formula	space group	functional	remark	effective mass of electrons [mₑ]
Mo2SSe2Te	Cm	mTASK	-	0.65
ZnCd5S4Se2	Pmm2	DFT (PBEsol)	-	0.09
SnKFI2	P21/m	r²SCAN+D3(BJ)	doubtful	0.81
TiHfSr2O6	I4/m	MVS	doubtful	0.84